{"compound": "Ga2Ni2CoGe", "space_group": "Amm2, No. 38", "method": "DFT (r2SCAN)", "energy above the lowest-energy combination of other phases [meV/atom]": 15, "DOS at EF [per eV per atom]": 0.31}
{"compound": "realgar (As4S4)", "space_group": "P21/c", "method": "r2SCAN+rVV10", "energy above the lowest-energy combination of other phases [meV/atom]": -11, "E_coh per atom [eV/atom]": 3.23}
{"compound": "Mg2Rh2B", "space_group": "Cmce", "method": "DFT (r2SCAN)", "energy above the lowest-energy combination of other phases [meV/atom]": 33}
{"compound": "Na3Mg6ScP6O24", "space_group": "R-3c, No. 167", "method": "DFT (r2SCAN)", "energy above the lowest-energy combination of other phases [meV/atom]": 45}
{"compound": "BiBO3", "space_group": "Cc, No. 9", "method": "DFT (r2SCAN)", "energy above the lowest-energy combination of other phases [meV/atom]": 4}
{"compound": "AuZnAgSiTe4", "space_group": "I-4, No. 82", "method": "DFT (r2SCAN)", "remark": "with spin-orbit coupling", "energy above the lowest-energy combination of other phases [meV/atom]": 42}
{"compound": "Zn11Pb", "space_group": "I41/amd", "method": "DFT (r2SCAN)", "remark": "with spin-orbit coupling", "energy above the lowest-energy combination of other phases [meV/atom]": 38}
{"compound": "Ga2InNi3", "space_group": "P6/mmm, No. 191", "method": "DFT (r2SCAN)", "energy above the lowest-energy combination of other phases [meV/atom]": -1, "DOS at EF [per eV per atom]": 0.45}
{"compound": "TiP2O7", "space_group": "Pc, No. 7", "method": "r2SCAN+rVV10", "energy above the lowest-energy combination of other phases [meV/atom]": 124}
{"compound": "V3O2F13", "space_group": "P2_1/m, No. 11", "method": "r2SCAN+U+rVV10", "energy above the lowest-energy combination of other phases [meV/atom]": 57}
{"compound": "HBO2", "space_group": "P1, No. 1", "method": "DFT (r2SCAN)", "energy above the lowest-energy combination of other phases [meV/atom]": 57}
{"compound": "GaAgGeSe4", "space_group": "I-4, No. 82", "method": "r2SCAN+rVV10", "energy above the lowest-energy combination of other phases [meV/atom]": 37, "E_coh per atom [eV/atom]": 3.41}
{"compound": "In2PdIr", "space_group": "P4/mmm, No. 123", "method": "r2SCAN+rVV10", "energy above the lowest-energy combination of other phases [meV/atom]": 40, "E_coh per atom [eV/atom]": 4.69, "DOS at EF [per eV per atom]": 0.38}
{"compound": "Ta5TmB12", "space_group": "P2/m, No. 10", "method": "DFT (r2SCAN)", "energy above the lowest-energy combination of other phases [meV/atom]": 51, "DOS at EF [per eV per atom]": 0.25}
{"compound": "Sr3SnI2", "space_group": "C2/m", "method": "r2SCAN+rVV10", "energy above the lowest-energy combination of other phases [meV/atom]": 22}
{"compound": "Mn2Ni3Mg8O13", "space_group": "P1, No. 1", "method": "r2SCAN+U", "energy above the lowest-energy combination of other phases [meV/atom]": 21}
{"compound": "WAs2Te2", "space_group": "P3m1, No. 156", "method": "r2SCAN+rVV10", "remark": "with spin-orbit coupling", "energy above the lowest-energy combination of other phases [meV/atom]": 47}
{"compound": "Hf3LuC4", "space_group": "Cmmm, No. 65", "method": "DFT (r2SCAN)", "energy above the lowest-energy combination of other phases [meV/atom]": 52, "DOS at EF [per eV per atom]": 0.26}
{"compound": "GaK7SbP", "space_group": "C2/m, No. 12", "method": "DFT (r2SCAN)", "energy above the lowest-energy combination of other phases [meV/atom]": 92, "DOS at EF [per eV per atom]": 0.35}
{"compound": "BeSiN2", "space_group": "P-4m2, No. 115", "method": "hybrid DFT (HSE06)", "energy above the lowest-energy combination of other phases [meV/atom]": 10}
{"compound": "ZrScLi2Sb8O15N", "space_group": "C2, No. 5", "method": "r2SCAN+rVV10", "energy above the lowest-energy combination of other phases [meV/atom]": 37}
{"compound": "Mg3Li12Si4", "space_group": "I-43d, No. 220", "method": "DFT (r2SCAN)", "energy above the lowest-energy combination of other phases [meV/atom]": 18, "DOS at EF [per eV per atom]": 0.08}
{"compound": "NaSiB6", "space_group": "Cmce, No. 64", "method": "r2SCAN+rVV10", "energy above the lowest-energy combination of other phases [meV/atom]": 11}
{"compound": "Ru2Ba7O12", "space_group": "P2_1, No. 4", "method": "DFT (r2SCAN)", "energy above the lowest-energy combination of other phases [meV/atom]": 71}